DFT results

Calculations on the (100) surface of La2Ir2Pt2P3 (space group I-4m2) (8.2 Å film) with DFT-PBEsol yield a surface formation energy of 1.63 J/m2.